Computed values

r2SCAN+rVV10 predicts that AlSeCl (Pmn21) has a formation energy from the elements of -1.38 eV/atom. r2SCAN+U gives KFeIr2O8 (No. 13) a formation energy from the elements of -1.13 eV/atom.